DFT results

We ran r²SCAN+rVV10 on the band of the bend of CH bonded to two C and Hf (mixed with the C-C stretch of CH bonded to two C and Hf; the 2nd highest in wavenumber of 5 such; 3 modes per cell) at the reacting site after the step N-H* + Hf(MeCp)2Me(OMe) → N-Hf(MeCp)2(OMe)* + CH4 on β-Si3N4(0001) with 6.0 NH2 and 6.0 NH per nm² (1.5 nm² cell) (remark: the product may have lower forms) and found that its assigned motion's contribution to the vibrational band is 68 %. We ran r²SCAN+rVV10 on the band of the bend of OH bonded to Si (the higher in wavenumber of 2 such; one mode per cell) at the reacting site before the step O-H* + HfCl4 → O-HfCl3* + HCl on amorphous SiO2 with 4.1 OH/nm² (A_cell = 1.5 nm²) (remark: one small patch, and a learned potential made the glass) and found that its assigned motion's contribution to the vibrational band is 68 %. We ran r²SCAN+rVV10 on the band of the rock of GeH2 bonded to two Ge (mixed with the wag of H bonded to Ge and Si; one mode per cell) at the reacting site after the step Ge2H6(g) → Ge2H5* + H* (at the two atoms of one dimer (bare Ge and bare Ge)) on clean Si(001)-2×1 (2.4 nm² cell) (remark: the product may have lower forms) and found that its assigned motion's contribution to the vibrational band is 64 %. When the band of the rock of CH3 bonded to C (mixed with the C-C stretch of CH3 bonded to C; the 3rd highest in wavenumber of 3 such; 2 modes per cell) at the reacting site after the step O-AlMe(OiPr)* + H2O → O-Al(OH)(OiPr)* + CH4 (earlier: AlMe2(OiPr) monomer binds at O-H and loses Me as CH4) on amorphous InGaZnO4 with 6.9 OH per nm² (1.2 nm² cell) is calculated with r²SCAN+rVV10 (remark: one small patch, and a learned potential made the glass; the product may have lower forms), the assigned motion's contribution to the vibrational band is 73 %. When the band of the rock of CH3 bonded to Ga (mixed with the rock of CH3 bonded to Ir; the highest in wavenumber of 3 such; one mode per cell) at the reacting site after the step GaMe3 → GaMe2* + Me* on adsorbate-free Ir(111) (A_cell = 1.0 nm²) is calculated with r²SCAN+rVV10 (remark: the product may have lower forms), the assigned motion's contribution to the vibrational band is 66 %.